Ga2IrNiLa [P4/nmm] by r2SCAN -> elastic constant (C11) 195 GPa, elastic constant (C12) 79.1 GPa, elastic constant (C13) 94.0 GPa, elastic constant (C33) 172 GPa, elastic constant (C44) 46.6 GPa, elastic constant (C66) 39.8 GPa
InGdI [P-3m1] by r2SCAN+rVV10 -> volume 33.3 Å³ per atom
MgCs3Br6 [Cmc2_1] by r2SCAN+rVV10 -> mean Bader basin volume (Cs) 40.3 Å³, mean Bader basin volume (Mg) 6.3 Å³, mean Bader basin volume (Br) 43.8 Å³
C24H36N2O6S2 [P-1] by r2SCAN+rVV10 -> nearest neighbours (H–N) 1.03 Å, nearest neighbours (C–H) 1.08 Å, nearest neighbours (C–C) 1.36 Å, nearest neighbours (O–S) 1.46 Å